DFT results

compound; symmetry; case; functional; remark; result
CuAl2; I4/mcm; jump of one host Cu atom into a neighboring Cu vacancy, 4.24 Å jump with fractional vector -0.5, -0.5, 0; RPBE; "not checked against measurements; the jump passes through an intermediate minimum"; activation barrier for the jump 2.00 eV
Mo; Im-3m, No. 229; impurity-diffusion jump of one chromium atom into a neighboring molybdenum vacancy, jump distance 2.73 Å, fractional displacement (0.5, 0.5, 0.5); RPBE; not checked against measurements; activation barrier for the jump 1.07 eV
Pd2Si; P-62m, No. 189; hop of a host Si atom into an adjacent Si vacancy, Si(1b) → Si(1b) jump between equivalent sites, d = 3.5 Å, fractional displacement (0, 0, 1); RPBE; "not checked against measurements; the crystal distorts easily, so it may depend on the cell; may depend on the cell's size; another atom leaves its site on the way"; activation barrier for the jump 2.11 eV
Al8Mo3; C2/m, No. 12; hop of a host Mo atom into an adjacent Mo vacancy, 3.68 Å hop from Mo 2a to Mo 4i, jump vector (0.09, 0, -0.34) in fractional coordinates, β = 101°; PBEsol; "not checked against measurements; another atom leaves its site on the way"; "activation barrier for the jump 7.28 eV; energy barrier for the reverse jump 7.57 eV"
Ir; Fm-3m, No. 225; impurity-diffusion jump of one palladium atom into a neighboring iridium vacancy, jump distance 2.72 Å, fractional displacement (0, 0.5, 0.5); RPBE; not checked against measurements; activation barrier for the jump 1.47 eV
W; Im-3m, No. 229; impurity-diffusion jump of one magnesium atom into a neighboring tungsten vacancy, jump distance 2.74 Å, fractional displacement (0.5, 0.5, 0.5); RPBE; not checked against measurements; activation barrier for the jump 0.59 eV
CaSi2; R-3m; jump of one host Si atom into a neighboring Si vacancy, 3.87 Å jump with fractional vector 0, 1, 0, from the 6c Si site whose nearest neighbor is Si at 2.38 Å to an equivalent one; RPBE; "not checked against measurements; may depend on the cell's size"; activation barrier for the jump 2.20 eV
Al3Ni; Pnma, No. 62; hop of a host Al atom into an adjacent Al vacancy, 2.78 Å hop from Al Wyckoff site 4c to Al Wyckoff site 8d, fractional displacement (0.16, 0.19, 0.45); RPBE; not checked against measurements; "activation barrier for the jump 0.44 eV; energy barrier for the reverse jump 0.50 eV"
Ni5Al3; Cmmm, No. 65; hop of a host Ni atom into an adjacent Ni vacancy, atomic jump of 2.64 Å from Ni site 4e to Ni site 4h, jump vector [0.03, -0.25, 0.5] in units of the cell vectors, b axis longer than a; r2SCAN; not checked against measurements; "activation barrier for the jump 2.07 eV; energy barrier for the reverse jump 1.92 eV"
Nb; Im-3m, No. 229; impurity-diffusion jump of one molybdenum atom into a neighboring niobium vacancy, jump distance 2.86 Å, fractional displacement (0.5, 0.5, 0.5); PBEsol; not checked against measurements; activation barrier for the jump 0.95 eV
Au; Fm-3m; jump of one solute Re atom into a neighboring Au vacancy, 2.92 Å jump with fractional vector 0, 0.5, 0.5; r2SCAN; "not checked against measurements; sensitive to the k-points; not relaxed in its magnetic state; may depend on the cell's size"; activation barrier for the jump 1.03 eV
Ru; P63/mmc, No. 194; impurity-diffusion jump of one germanium atom into a neighboring ruthenium vacancy, jump distance 2.64 Å, fractional displacement (0.33, 0.67, 0.5); r2SCAN; not checked against measurements; activation barrier for the jump 0.57 eV
Cu; Fm-3m, No. 225; impurity-diffusion jump of one indium atom into a neighboring copper vacancy, jump distance 2.53 Å, fractional displacement (0, 0.5, 0.5); PBEsol; not checked against measurements; activation barrier for the jump 0.37 eV
Ta; Im-3m, No. 229; impurity-diffusion jump of one antimony atom into a neighboring tantalum vacancy, jump distance 2.86 Å, fractional displacement (0.5, 0.5, 0.5); RPBE; not checked against measurements; activation barrier for the jump 0.54 eV
Ru2Si; Pnma, No. 62; hop of a host Ru atom into an adjacent Ru vacancy, 2.76 Å hop, Δr = (-0.18, -0.5, -0.22) in fractional coordinates, Ru 4c site (NN Si, 2.45 Å) → Ru 4c site (NN Si, 2.44 Å); PBEsol; not checked against measurements; "activation barrier for the jump 1.95 eV; energy barrier for the reverse jump 1.74 eV"
Ta2Si; I4/mcm, No. 140; hop of a host Ta atom into an adjacent Ta vacancy, jump distance 2.94 Å, fractional displacement (-0.17, 0.17, 0.5); r2SCAN; not checked against measurements; activation barrier for the jump 3.06 eV